Calculated properties

At the DFT-HSE06 level, the (11-20) surface of Ti4InGeN2 [P-6m2] (7.6 Å film) shows a work function of 3.48 eV. At the DFT-r2SCAN level, the Au3 Rh2 Y3(10-10) surface [P-62m, #189] (t_film = 12.3 Å) shows a work function of 3.42 eV. At the SCAN+rVV10 level, the Ir1 Na1 S2(11-20) surface [P-3m1, #164] (t_film = 5.4 Å) shows a work function of 4.58 eV. At the DFT-HSE06 level, the Ta4 W5(10-10) surface [P-3m1, #164] (t_film = 15.7 Å) shows a work function of 4.11 eV.